Calculated properties

| formula | system | theory | remark | result |
|---|---|---|---|---|
| a-InGaZnO$_4$ (low density, 5.53 g/cc) | Zn atom (bonded to 4 O at 1.93 to 2.08 Å), pristine, quenched model 6 | HSE06 on r2SCAN geometries | such values missed their lab check; a learned potential made the glass; the sign means little, as η is near 1 | quadrupole coupling C_Q of ⁶⁷Zn 21.6 MHz |
| amorphous Ga-Zn-O with Ga:Zn = 1:5 | Zn atom (bonded to 4 O; to 5 O without the defect; 2.70 Å from the defect) at an O vacancy holding one H (charge -1; as H on metal; the missing O was bonded to 4 Zn; nearest metals Zn at 1.7 Å, Zn at 2.1 Å, Zn at 2.2 Å, Zn at 2.7 Å and Ga at 3.1 Å) | r²SCAN | such values missed their lab check; a learned potential made the glass; it may ionize in a larger cell; metals trap two of the electrons, and in HSE06 such forms are almost never as stable as charge +1 | quadrupole coupling C_Q of ⁶⁷Zn 22.8 MHz; field-gradient asymmetry η 0.81 |
| amorphous In-Ga-Zn-O (In:Ga:Zn = 5:1:6) | Zn atom (bonded to 5 O at 1.98 to 2.43 Å), pristine, quenched model 2 | HSE06 on r2SCAN geometries | such values missed their lab check; a learned potential made the glass | quadrupole coupling C_Q of ⁶⁷Zn -16.5 MHz |
| amorphous In-Ga-Zn-O (In:Ga:Zn = 1:1:4) | Zn atom (bonded to 4 O; 3.86 Å from the defect) at interstitial H (charge -1; as a hydroxyl; nearest metals In at 2.5 Å, Zn at 2.7 Å, Zn at 2.7 Å, Zn at 2.7 Å and Zn at 2.7 Å) | r²SCAN | such values missed their lab check; a learned potential made the glass; metals trap two of the electrons, and in HSE06 such forms are almost never as stable as charge +1; includes a lasting rearrangement of the glass | quadrupole coupling C_Q of ⁶⁷Zn 19.8 MHz; field-gradient asymmetry η 0.37 |
| amorphous In-Ga-Zn oxide (In:Ga:Zn = 2:1:2) | Zn atom (with a share of the trapped electrons; neighbours O at 1.94, 1.99 and 2.17 Å; nearest metal In at 2.54 Å; 3.84 Å from the defect) at interstitial H (charge -1; as a hydroxyl; nearest metals Zn at 2.4 Å, In at 2.5 Å, Zn at 2.7 Å, Zn at 2.7 Å and In at 2.9 Å) | r²SCAN | such values missed their lab check; a learned potential made the glass; metals trap two of the electrons, and in HSE06 such forms are almost never as stable as charge +1; includes a lasting rearrangement of the glass | quadrupole coupling C_Q of ⁶⁷Zn -22.0 MHz; field-gradient asymmetry η 0.83 |
| amorphous In-Zn-O with In:Zn = 1:1 | Zn atom (bonded to 4 O; 3.50 Å from the defect) at an O vacancy holding two H (charge 0; as two H on metals; the missing O was bonded to 2 In and 1 Zn; nearest metals Zn at 1.9 Å, In at 2.0 Å, In at 2.1 Å, In at 3.1 Å and In at 3.4 Å) | r²SCAN | such values missed their lab check; a learned potential made the glass; includes a lasting rearrangement of the glass | quadrupole coupling C_Q of ⁶⁷Zn -26.5 MHz; field-gradient asymmetry η 0.62 |
| amorphous In-Ga-Zn-O (In:Ga:Zn = 5:1:3) | Zn atom (bonded to 5 O at 2.01 to 2.14 Å), pristine, quenched model 2 | HSE06 on r2SCAN geometries | such values missed their lab check; a learned potential made the glass | quadrupole coupling C_Q of ⁶⁷Zn 16.1 MHz |
| amorphous Ga-Zn oxide (Ga:Zn = 1:1) | Zn atom (bonded to 4 O at 1.92 to 2.02 Å), defect-free, quenched sample 2 | r2SCAN with semicore states | such values missed their lab check; a learned potential made the glass | quadrupole coupling C_Q of ⁶⁷Zn -12.1 MHz |
| amorphous In-Ga-Zn-O (In:Ga:Zn = 2:1:1) | Zn atom (bonded to 5 O; to 4 O without the defect; 3.55 Å from the defect) at an O vacancy holding one H (charge -1; as H on metal; the missing O was bonded to 2 In and 2 Zn; nearest metals Zn at 1.5 Å, In at 2.1 Å, In at 2.2 Å, Zn at 2.4 Å and In at 3.4 Å) | r²SCAN | such values missed their lab check; a learned potential made the glass; it may ionize in a larger cell; metals trap two of the electrons, and in HSE06 such forms are almost never as stable as charge +1 | quadrupole coupling C_Q of ⁶⁷Zn 15.3 MHz; field-gradient asymmetry η 0.44 |
| amorphous In-Ga-Zn oxide (In:Ga:Zn = 4:2:3) | Zn atom (bonded to 4 O; 3.52 Å from the defect) at an O vacancy holding two H (charge 0; as two H on metals; the missing O was bonded to 3 In and 1 Zn; nearest metals Zn at 2.1 Å, In at 2.2 Å, In at 2.3 Å, In at 2.5 Å and Zn at 3.1 Å) | HSE06 on r2SCAN geometries | such values missed their lab check; a learned potential made the glass | quadrupole coupling C_Q of ⁶⁷Zn -21.8 MHz |
| amorphous In-Ga-Zn oxide (In:Ga:Zn = 1:3:6) | Zn atom (bonded to 5 O at 1.92 to 2.49 Å), defect-free, quenched sample 2 | LAK on r2SCAN geometries | such values missed their lab check; a learned potential made the glass | quadrupole coupling C_Q of ⁶⁷Zn 20.5 MHz |
| amorphous In-Ga-Zn-O (In:Ga:Zn = 2:1:3) | Zn atom (bonded to 4 O at 1.84 to 2.10 Å), pristine, quenched model 2 | LAK on r2SCAN geometries | such values missed their lab check; a learned potential made the glass | quadrupole coupling C_Q of ⁶⁷Zn -32.1 MHz |
| amorphous In-Zn-O with In:Zn = 1:3 | Zn atom (bonded to 4 O; to 5 O without the defect; 2.62 Å from the defect) at interstitial H (charge -1; as a hydroxyl; nearest metals Zn at 2.2 Å, In at 2.4 Å, Zn at 2.5 Å, In at 2.6 Å and Zn at 2.6 Å) | r²SCAN | such values missed their lab check; a learned potential made the glass; it may ionize in a larger cell; metals trap two of the electrons, and in HSE06 such forms are almost never as stable as charge +1; includes a lasting rearrangement of the glass | quadrupole coupling C_Q of ⁶⁷Zn -10.6 MHz; field-gradient asymmetry η 0.81 |
| amorphous In-Ga-Zn oxide (In:Ga:Zn = 1:3:2) | Zn atom (bonded to 4 O; 3.39 Å from the defect) at an O vacancy holding one H (charge -1; as H on metal; the missing O was bonded to 2 In and 1 Ga; nearest metals In at 1.4 Å, In at 1.8 Å, Ga at 2.3 Å, Zn at 3.4 Å and Zn at 3.4 Å) | r²SCAN | such values missed their lab check; a learned potential made the glass; metals trap two of the electrons, and in HSE06 such forms are almost never as stable as charge +1 | quadrupole coupling C_Q of ⁶⁷Zn 31.6 MHz; field-gradient asymmetry η 0.53 |
| amorphous Ga-Zn-O with Ga:Zn = 1:2 | Zn atom (bonded to 5 O; to 4 O without the defect; 2.42 Å from the defect) at an O vacancy holding two H (charge 0; as two H on metals; the missing O was bonded to 2 Ga and 1 Zn; nearest metals Ga at 1.8 Å, Zn at 2.0 Å, Zn at 2.5 Å, Zn at 2.6 Å and Zn at 3.5 Å) | LAK on r2SCAN geometries | such values missed their lab check; a learned potential made the glass; includes a lasting rearrangement of the glass | quadrupole coupling C_Q of ⁶⁷Zn -14.0 MHz |